Within PBEsol on HSE06 geometries, the complex formed by a vacancy on the B sublattice and the H interstitial (V_B–Hᵢ) in zinc-blende boron nitride (charge +1, spin 3/2, about C3v symmetry, nucleus: B with 4 N at 1.53 to 1.57 Å, 1.53 Å from the atom with the most spin, mean of 6 alike) (remark: a state with opposed spins is lower; not HSE06's ground state; not a gapped ground state in this method) is found to have a ¹¹B Fermi contact term A_iso of -4.38 MHz, a b(¹¹B) (A∥ = a + 2b) of 0.78 MHz, a nuclear quadrupole coupling constant of ¹¹B of 0.28 MHz and a spin-up minus spin-down electron count in the atom's Voronoi cell of 0.002 electrons.